{"compound": "alpha-quartz silicon dioxide", "system": "Zr_{Si} center, charge -1, spin 1/2, about C2 symmetry, nucleus: O with 1 Si at 1.58 Å and 1 Zr at 2.00 Å, 2.0 Å from the atom with the most spin, mean of 2 alike", "method": "r2SCAN on HSE06 geometries", "remark": "a lower, rearranged state exists; in a test radical the isotropic part was over 25% off the all-electron value", "¹⁷O hyperfine coupling (A_xx + A_yy + A_zz)/3 [MHz]": -6.47, "¹⁷O anisotropic hfi parameter (A∥ − a)/2 [MHz]": -4.37}